crystal  space group  case  method  remark  result
trigonal C5Si7  P3m1  -  PBEsol  -  volume 11.7 Å³ per atom
hexagonal BaBi2  P6/mmm  -  PBE  -  volume 39.9 Å³ per atom
monoclinic Ti5MoN6  C2/m  uniaxial strain ∥ [001]: -2.4%  r2SCAN  -  volume 9.5 Å³ per atom
monoclinic AlB3P4  C2/m  -  LDA  doubtful: it includes the strain energy of another functional's geometry  formation energy 0.03 eV/atom